formula	space group	system	theory	remark	result	experiment
Ni₇Si₃	C2/m	-	PET-OMat-S (machine-learned potential)	-	volume 11 Å^3/atom	-
MgZnTe2	Pna21	(100) surface, 11.4 Å film	HSE	-	mean NN distance 2.649 Å; slab thickness d between the centres of the outermost atoms 9.547 Å; shortest interatomic distance 2.530 Å	-
1T-niobium ditelluride	-	-	WC	-	DOS within ~0.4 eV of E_F 0.605 states/eV per atom	-
Mg₅Pd₆Sn	P2/m	Li substituting for Pd (LiPd) (next to 7 Mg, 6 Pd and 1 Sn), sublattice concentration 1/12	GGA-PBEsol	-	DOS within ~0.4 eV of E_F 0.368 states/eV per atom	-
Ru₂CuAl₃	-	slab model of the (010) surface, ~12 Å thick ({110} of the parent cubic lattice), outermost Ru replaced by W	HSE	-	work function 4.7 eV	-
Al4CO4	Cmc21	(010) surface, 8.6 Å film	rSCAN	-	calculated direct gap E_g,dir 0.838 eV	-
Pb₃SnO	Pm3̄m	-	optPBE-vdW	-	bulk elastic modulus 52 GPa	-
CeCoC₂	Cc	(0 1 0) slab, 7.8 Å thick layer	SevenNet-0 (machine-learned potential)	-	surface energy σ 1.3 J/m^2	-
2H-zinc sulfide	-	-	HSE	-	calculated max. energy gap near E_F 3.443 eV; calculated HOMO-LUMO gap 3.443 eV	band gap 3.91 eV (2H, 2 K, gap at Gamma)
CdHg₄Se₃S₂	P1	-	HSE	doubtful: it includes the strain energy of another functional's geometry	mixing enthalpy with respect to I4̄ CdHg₄Se₅ and I4̄ CdHg₄S₅ 5.470 meV atom⁻¹	-
VMo₂S₄	P1̄	W substituting for Mo (W_Mo), sublattice concentration 1/8	GGA-PBEsol	doubtful: the cells may differ in a second way, such as a distortion that only some of them made, so their differences needn't come from the stated change	DOS within ~0.4 eV of E_F 0.489 states/eV per atom; maximum spin magnetic moment on a single atom 1.441 μ_B	-
Ti₃GaC	C2/m	(1 1 0) slab, 11.8 Å thick layer	GGA-PBEsol	-	DOS within ~0.2 eV of E_F 0.809 states/eV per atom	-
Na₃MoO₃F₃	R3	neutral Na monovacancy (VNa) (site 2 of 3), 30-atom host supercell, chemical potentials taken from the elemental phases	r2SCAN+D3(BJ)-ATM	-	formation enthalpy 6.3 eV	-
ScInGaN₃	C2	neutral Sc-on-In antisite (ScIn) (site 1 of 2), 36-atom host supercell, chemical potentials taken from the elemental phases	AM05	doubtful: it includes the strain energy of another functional's geometry	formation enthalpy -4.2 eV	-
Fe3Co2Ni2	R3m	-	MEAM (force field)	-	minimum optical phonon frequency ω_min at the Γ point (imaginary modes negative) 53.56 1/cm	-
YZr₃Al₈	P3m1	Ti substituting for Zr (TiZr) (next to 12 Al, 3 Y and 1 Zr), Ti doping level: 16.7%	GGA-PBEsol	-	DOS within ~0.4 eV of E_F 0.446 states/eV per atom	-
Al₈C₃N₄	R3̄m	Ag substituting for Al (AgAl) (next to 3 C), sublattice concentration 1/24	r²SCAN	-	substitutional energy 5.8 eV	-
TiIrCoAl	F4̄3m	-	GGA-PBEsol	doubtful: the average over energy may be far from the value at the Fermi level itself, and can even change the other way	near-E_F spin polarization 38.96 %	-
TiTaSn₄	I4/mcm	Hf substituting for Ti (HfTi), sublattice concentration 1/4	r2SCAN+SOC	-	DOS within ~0.4 eV of E_F 0.550 states/eV per atom	-
Cs₂MoBr₆	Fm3̄m	-	HSE	-	maximum spin magnetic moment on a single atom 1.760 μ_B	-
Mn₂CoNi₉	P4/mmm	-	GGA-PBEsol	-	DOS within ~0.4 eV of E_F 1.148 states/eV per atom; near-E_F spin polarization -25.88 %; maximum spin magnetic moment on a single atom 3.183 μ_B	-
La₂GeMoO₈	I4̄	Al substituting for Ge (AlGe), sublattice concentration 1/5	HSE	-	calculated max. energy gap near E_F 2.793 eV; calculated HOMO-LUMO gap 0.639 eV; total magnetic moment per cell 1 μ_B; maximum spin magnetic moment on a single atom 0.220 μ_B	-
FeCoPt₅Ni₃	Cm	-	GGA-PBEsol	-	ρ_calc 16.21 g/cc; mean NN distance 2.605 Å; cell parameter a 8.151 Å; cell parameter along the b axis 3.794 Å; c 8.399 Å; conventional unit-cell parameter β 92.38 °	-
CaTiN₂	Pmmn	(1 0 0) slab, 3.6 Å thick layer	HSE	-	surface energy σ 1.1 J/m^2	-